fluorinated α-Al$_2$O$_3$(0001) with 10.2×10¹⁴ F/cm², reaction Al(NMe2)* + F* + HNMe2(g) → Al(NMe2)2* + HF(g) at a top Al atom (originally bonded to 3 F and 3 O), reconstructed surface, 1.37 nm² cell by ωB97M-V//r2SCAN+rVV10 (remark: not checked against measurements; the surface has many rebuilt forms, and lower ones may exist) -> energy of reaction for ligand uptake 0.11 eV
zincblende ZnS(110) surface with one H$_2$S adsorbed per surface Zn atom and 1/3 of the molecules dissociated to SH + H, band of the S-H stretch of weakly hydrogen-bonded SH2 bonded to Zn (the 4th highest in wavenumber of 4 such; one mode per cell), 1.2 nm² surface cell by r2SCAN+rVV10 -> harmonic frequency 2298 1/cm, harmonic band position after H → D exchange 1653 1/cm